r2SCAN predicts that ZnMn6Ge6 (space group P6/mmm) has a magnetic moment of 1.12 μB per atom.

r2SCAN predicts that Fe4Rh4Pt5 (space group I4/m) has a magnetic moment of 1.41 μB per atom.

r2SCAN gives CuNiZr4 (space group Cmmm) a magnetic moment of 0.00 μB per atom.

r2SCAN gives KSeF6 (space group R-3m) a magnetic moment of 0.00 μB per atom.

r2SCAN predicts that GdAu (space group Pm-3m) has a magnetic moment of 0.00 μB per atom.

r²SCAN+U predicts that MoEuF6 (space group R-3) has a magnetic moment of 1.12 μB per atom.

r2SCAN predicts that Sr5Ca6La (space group Immm) has a magnetic moment of 0.00 μB per atom.

r²SCAN+rVV10 gives Np2KBr6 (space group C2/m) a magnetic moment of 1.00 μB per atom.

r2SCAN gives Ba2SrRe2O9 (space group R-3m) a magnetic moment of 0.00 μB per atom.

r2SCAN gives Hf3NpBa4O12 (space group Im-3m) a magnetic moment of 0.00 μB per atom.

r2SCAN predicts that FeTiGe (space group Amm2) has a magnetic moment of 0.00 μB per atom.

r2SCAN gives AmSb5O12 (space group R-3m) a magnetic moment of 0.33 μB per atom.

r2SCAN predicts that NpPd2Au3 (space group Imm2) has a magnetic moment of 0.00 μB per atom.

r²SCAN+rVV10 predicts that Bi4NiPa2 (space group P-4m2) has a magnetic moment of 0.00 μB per atom.

r²SCAN+U+rVV10 gives C2H6MnO6S (space group Fddd) a magnetic moment of 0.00 μB per atom.

r²SCAN+U+rVV10 predicts that NiHI3 (space group P-1) has a magnetic moment of 0.00 μB per atom.

r2SCAN gives HgRbCs2F6 (space group Fm-3m) a magnetic moment of 0.10 μB per atom.

r²SCAN+rVV10 gives C24H16Cl2CuN2O4 (space group P-1) a magnetic moment of 0.02 μB per atom.

r²SCAN+U gives Ti3O5F (space group P-1) a magnetic moment of 0.11 μB per atom.

r2SCAN predicts that Zn6ScLa5 (space group Immm) has a magnetic moment of 0.00 μB per atom.

r2SCAN predicts that TcZrSr2O6 (space group P4/mmm) has a magnetic moment of 0.00 μB per atom.

r2SCAN predicts that Al2ZnTi3 (space group Cmmm) has a magnetic moment of 0.00 μB per atom.

r2SCAN gives Cu4S2Cl5 (space group P-1) a magnetic moment of 0.00 μB per atom.

r2SCAN predicts that Ni2USiC (space group Cmcm) has a magnetic moment of 0.00 μB per atom.